Ca$_3$GeO$_5$ in P4/ncc, tetragonal, start: r²SCAN by GW (G0W0 from r²SCAN) → calculated energy band gap 5.75 eV
Cu$_2$SrSiSe$_4$ in P2$_1$2$_1$2, orthorhombic by r²SCANh → atomic volume 23.4 Å³ per atom
HgK$_2$Te in P4/mmm, tetragonal by G0W0 with spin-orbit coupling → calculated energy band gap 2.08 eV
NiScLiGe in F$\bar{4}$3m, cubic by r²SCAN+rVV10 → atomic volume 13.5 Å³ per atom
magnesium dichromate in Pa$\bar{3}$, cubic by DFT-r2SCAN → E$_f$ -2.03 eV per atom
La$_6$Si$_2$O$_3$N$_6$ in P$\bar{1}$, triclinic by r²SCAN+rVV10 → calculated energy band gap 0.54 eV
wurtsalt ZrZnN$_2$ in P3m1, trigonal by DFT-HSE06 → calculated energy band gap 3.21 eV
LaCuOI2 in P21/m, neutral Cu vacancy by DFT-r2SCAN → change in total supercell magnetisation on introducing a vacancy 0.00 μB
Ge$_{17}$Te$_2$ in R$\bar{3}$m, rhombohedral by r²SCAN+rVV10 → incompressibility 68 GPa
CsHf6Si10Te2 in P-4m2 by r²SCAN+rVV10 → net spin moment 0.00 μB/atom
V$_6$Sn$_5$O$_{24}$ in R3, rhombohedral by DFT-r2SCAN → atomic volume 16.1 Å³ per atom
CoSi$_4$ in I4$_1$/amd, tetragonal by DFT-r2SCAN → net spin moment 0.00 μB/atom
ZnLi$_2$F$_4$ in Fd$\bar{3}$m, cubic by DFT-HSE06 → calculated smallest direct band-gap energy E$_g$,dir 7.57 eV
La$_3$Ca$_2$Ge$_3$ in P6$_3$/mcm, hexagonal, (10$\bar{1}$2) surface plane by DFT-r2SCAN → surface formation energy 0.82 J/m2
CoHfGe in Pnma, orthorhombic, (112) surface plane by DFT-r2SCAN → WF 4.33 eV
TiIn$_3$Mn$_3$SbO$_{12}$ in R3, rhombohedral by r²SCAN+U → lowest antisite pair formation energy 0.05 eV
Ti$_3$Mg$_2$O$_8$ in P6$_3$mc, hexagonal, (0001) surface plane by DFT-r2SCAN (remark: may be polar) → surface formation energy 1.16 J/m2
Li6Ca2Ir6As7 in P-6 by r²SCAN+rVV10 → atomic volume 15.7 Å³ per atom
ReAlZnO$_3$N in P$\bar{4}$m2, tetragonal, (210) surface plane by DFT-r2SCAN (remark: may be polar) → surface formation energy 1.82 J/m2
HfSnSe4 in Pmc21 by r²SCAN+rVV10 → E$_f$ -0.94 eV per atom
LaC$_6$ in P6$_3$/mmc, hexagonal by DFT-PBEsol → incompressibility 195 GPa
ZrRhSb in Pnma, (210) surface by DFT-r2SCAN → surface formation energy 1.38 J/m2
lanthanum niobate in Cmc2$_1$, orthorhombic by DFT-r2SCAN → volumetric mass density 5.98 g/cm3, decomposition energy ΔE$_d$ (compound minus competing phases) 33 meV per atom, cohesive energy 7.01 eV per atom; vs experimental value: LaNbO4 (monoclinic, C2/c): density = 5.906 g/cm³ (powder, X-ray density, XRD unit cell)
Be$_7$C$_2$N$_2$ in P$\bar{4}$m2, tetragonal by DFT-r2SCAN → atomic volume 6.8 Å³ per atom